First-principles data

Compound  Symmetry  System  Theory  Smallest gallium–arsenic separation at maximum stress between atoms that were neighbours at zero strain [Å]  Maximum Ga–As bond length at peak stress (bonds as defined in the unstrained crystal) [Å]
cubic GaAs  F4̄3m, No. 216  sheared along [001] on (110), cell otherwise free to relax  r²SCAN  2.4  2.80